Calculated properties

orthorhombic Ti2O3 (#70), (103) facet by DFT-r2SCAN -> γ_surf 1.03 J m-2